DFT results

Task: estimate the r²SCAN ΔSCF on r²SCAN+rVV10 geometries result for a C atom (in CF2; bonded to 2 F, and to Cl and Si of the surface) of reacted CF2 (turned into CClF2 (with Cl from the slab, on Si)) on Cl-capped Si(111) with Cl bonded 1:1 to the top-layer Si atoms (0.87 nm⁻² coverage) (remark: not checked against measurements; other products may be lower).
Answer: core-level C 1s binding-energy shift (relative to C bonded to 2 F in gaseous CF2) -3.29 eV, initial-state part of the C 1s shift (relative to C bonded to 2 F in gaseous CF2) 0.82 eV and final-state (screening) part of the C 1s shift (relative to C bonded to 2 F in gaseous CF2) -4.11 eV

Task: estimate the HSE06 hybrid DFT result for Mn<sub>Ti</sub> in rhombohedral BaTiO<sub>3</sub> (R3m) (chemical potentials referenced to the elemental phases) (remark: a hybrid suits this metal reservoir poorly; not checked against measurements).
Answer: formation energy with Fermi level at valence band top (charge -2) 8.83 eV and formation energy with Fermi level at valence band top (charge -3) 12.37 eV

Task: estimate the rev-vdW-DF2 result for the reaction RuCp2* → Ru(cyclo[CCHCHCHCH])(Cp)* + H* on Ru(10-15) precovered with 11.8 H per nm² (periodic surface cell of 1.69 square nanometres) (remark: this method missed its lab check on clean surfaces' barriers; it binds differently on the clean surface).
Answer: energy of the transition state less that on the clean surface, both relative to the gas 1.56 eV

Q: What does r²SCAN+rVV10 give for monolayer GeSe in the SnS structure (at +1% biaxial strain, in a form that is relaxed from a start with the two planes slid opposite ways, and the metals close together between the chalcogens, on the polar form's lattice) (remark: not checked against measurements)?
A: The energy relative to the polar form is -60.21 meV per 4-atom cell.

Task: estimate the ωB97M-V/SMD//B3LYP-D4 result for Si–N bond cleavage in water of the SiON model cluster Si(OSiH<sub>3</sub>)<sub>2</sub>(NH<sub>2</sub>)–NHSiH<sub>3</sub> by HF<sub>2</sub>⁻ accompanied by NH<sub>4</sub>⁺ (with 3 extra water molecules treated explicitly, 1 mol L⁻¹ preassembled etchant, via an associative pathway) (remark: this method missed its lab check).
Answer: electronic energy of the reactant complex relative to the separated reactants -42.1 kJ/mol, electronic energy of the first transition state relative to the separated reactants (Si-F forms) -49.4 kJ/mol, electronic energy of the first intermediate relative to the separated reactants (adduct) -112.2 kJ/mol, electronic energy of the second transition state relative to the separated reactants (Si-F forms) -72.7 kJ/mol, electronic energy of the second intermediate relative to the separated reactants (adduct) -112.3 kJ/mol and electronic energy of the third transition state relative to the separated reactants (H transfer) -93.5 kJ/mol

Q: What does DFT (PBEsol) give for Al diffusion along the Σ3 (111)[1-10] symmetric tilt grain boundary in fcc Rh (remark: the same calculation in r2SCAN missed its lab check)?
A: The activation energy including any defect formation (along [1-10]) is 3.61 eV, the activation energy including any defect formation (along [11-2]) is 3.61 eV, the activation energy in the easiest direction minus the bulk's is -0.20 eV and the activation energy in the easiest direction minus the bulk's, plus the segregation energy is -0.27 eV.

Q: What does r²SCAN on r²SCAN+rVV10 geometries give for an F atom (bonded to C; one of 2 alike) of intact adsorbed CF2 on clean (0001)-oriented α-Al<sub>2</sub>O<sub>3</sub> surface (0.73 nm⁻² coverage) (remark: at best metastable, as a reacted form is lower; less sure, as electrons probably drifted into a level that the hole pulls down)?
A: The Bader charge of F (with the core hole, counting its charge) is 0.05 e and the adsorbate's gain of Bader electrons with the core hole (which overstates the charge transfer) is 0.36.

Task: estimate the r2SCAN meta-GGA result for an In atom (bonded to 5 O; 3.62 Å from the defect) at interstitial H (charge -1; as H on metal; nearest metals Zn at 1.7 Å, Zn at 1.8 Å, Zn at 2.2 Å, Zn at 2.7 Å and Zn at 2.7 Å) in amorphous In-Zn oxide (In:Zn = 1:5) (remark: not checked against measurements; a learned potential made the glass; usually not the lowest form at this charge; without the cell's charged background, about 0.2 eV higher per unit of positive charge; with the core hole its sign may differ).
Answer: initial-state In 1s binding-energy shift (relative to its element's mean in the defect-free film) 0.16 eV and initial-state In 1s binding-energy shift (relative to the same atom without the defect) -0.05 eV

Task: estimate the ωB97M-V/SMD//B3LYP-D4 with 12 explicit outer waters result for aqueous [Ce(C6H5O3)(H2O)6]²⁺ (dodecahedral, doublet, ligand bound by 1 carbonyl O and 1 phenolic O; ligand, in any protonation state: maltolate).
Answer: total intrinsic atomic orbital charge on the outer waters 0.42 e

Q: What does r²SCAN+rVV10 give for the Pd(110)/w-Al<sub>0.67</sub>Sc<sub>0.33</sub>N(0001)/Pd(110) capacitor in short circuit (8-cation-plane alloy film, zigzag-chain minority-cation order, Pd (fcc) strained to match, abrupt contacts, single-domain state, planes indexed from the contact P points away from) (remark: not checked against measurements; the electrode is strained by up to 5.6%; an electrode reconstructed)?
A: The density of states at the Fermi level in cation plane 1 is 0.027 per eV per cation, the density of states at the Fermi level in cation plane 2 is 0.0064 per eV per cation, the density of states at the Fermi level in cation plane 3 is 0.00071 per eV per cation, the density of states at the Fermi level in cation plane 4 is 0.00021 per eV per cation, the density of states at the Fermi level in cation plane 5 is 0.00031 per eV per cation and the density of states at the Fermi level in cation plane 6 is 0.0016 per eV per cation.

Q: What does r²SCAN on r²SCAN+rVV10 geometries give for a surface Cu atom (bonded to 8 Cu, and to O of the adsorbate; 0.1 Å above the adsorbate-free surface's top heavy atom) beside intact adsorbed N2O on Cu(100) (clean surface) (0.99 nm⁻² coverage) (remark: at best metastable, as a reacted form is lower)?
A: The Bader charge of Cu (ground state) is 0.24 e and the Bader charge of Cu (with the core hole, counting its charge) is 0.72 e.

Q: What does HSE06 ΔSCF give for a Si atom (bonded to 3 O at 1.70 to 1.91 Å; 0.0 Å from the defect's centre; 1.4 Å into the amorphous SiO2 from the interface) at a regular Si atom (as a self-trapping site) (charge -2; 1.4 Å into the amorphous SiO2 from the interface) in a stack of monoclinic HfO2(001) on amorphous SiO2 (remark: atoms' shifts narrowly missed their lab check; one small model of the interface; atoms move off their sites; the frozen core made Si's shifts 12% too large in test molecules)?
A: The core-level Si 2p binding-energy shift (relative to the mean line inside the amorphous SiO2 without the defect) is -2.52 eV.

Q: What does r²SCAN on r²SCAN+rVV10 geometries give for the adsorbed product of the step Cu(acac)2 → Cu(acac)* + acac* on Al(111) (clean surface) (0.91 nm⁻² coverage) (remark: the product may have lower forms)?
A: The work function with the adsorbate is 2.79 eV.

Q: What does RPBE on r²SCAN+rVV10 geometries give for a Pca2_1 Hf<sub>0.5</sub>Zr<sub>0.5</sub>O<sub>2</sub>(001) ferroelectric capacitor with Si-terminated CoSi<sub>2</sub>(001) electrodes under short-circuit boundary conditions (8 cation planes thick, ordered alloy, fluorite-type CoSi2 strained to fit the film, abrupt single-domain model, polarization counted from cubic fluorite, with 1/2 N added for each outermost cation at its top interface, polarized away from the top interface) (remark: the same calculation in HSE06 missed its lab check; the electrode is strained by up to 5.1%)?
A: The electron barrier (interface that the polarization points away from) is 1.06 eV, the electron barrier (interface that the polarization points toward) is 1.37 eV, the hole barrier (interface that the polarization points away from) is 3.06 eV and the hole barrier (interface that the polarization points toward) is 2.76 eV.

Task: estimate the harmonic transition-state theory on r²SCAN+rVV10//rev-vdW-DF2 result for the reaction CoH(PF3)4* + H* → Co(PF3)4* + H2* on Co/Si-terminated CoSi2(110) (remark: the same calculation in rev-vdW-DF2 missed its lab check on barriers).
Answer: log10 of the forward rate constant in s⁻¹ (200 °C, per site at unit coverages) 4.6, log10 of the forward rate constant in s⁻¹ (300 °C, per site at unit coverages) 6.2, log10 of the forward rate constant in s⁻¹ (400 °C, per site at unit coverages) 7.4 and log10 of the backward rate constant in s⁻¹ (300 °C, per site at unit coverages) 10.9

Q: What does r²SCAN with a full core hole give for the mean spectrum of 8 random O atoms in amorphous In-Ga oxide (In:Ga = 1:2) (defect-free, quenched sample 3, 1 eV broadening, energy scale calibrated to ZnO's measured peak) (remark: such values missed their lab check; a learned potential made the glass)?
A: The onset of the O K-edge absorption (where the cross-section reaches 0.25 Mb) is 531.93 eV, the centroid of the O K-edge absorption (over 528 to 548 eV) is 538.64 eV, the peak energy of the O K-edge absorption (1st of 2 peaks) is 534.5 eV and the peak energy of the O K-edge absorption (2nd of 2 peaks) is 537.4 eV.